Si(100) (2×1) surface with two H per dimer, one on each dimer atom, reaction Si-H* + Hf(NEt2)4 → Si-Hf(NEt2)3* + HNEt2 (ligand exchange on a hydrogen-ended surface), 1.18 nm² cell
functional: HSE06-D3(BJ)//r2SCAN+rVV10
remark: not checked against measurements
adsorption energy before reaction (negative if bound): -1.12 eV
ΔE$_{rxn}$ from the separated reactants to the separated products: -0.50 eV
best-site reaction energy including product desorption, from separated reactants to separated products (best of the sites found): -0.62 eV
reaction energy from separated reactants to adsorbed products, before desorption: -0.80 eV
E$_{des}$ (product): 0.30 eV

hydroxylated α-quartz SiO$_{2}$(0001) (9.7 geminal silanols/nm²), etch step (*O)2SiF2 + COF2(g) → (*O)SiF3 + *OCOF (COF2 breaking the Si-O back bond), 1.44 nm² cell
functional: RPBE//r2SCAN+rVV10
remark: not checked against measurements
reactant adsorption energy (negative if bound): 0.03 eV
energy of reaction (infinitely separated reactants to product): 1.78 eV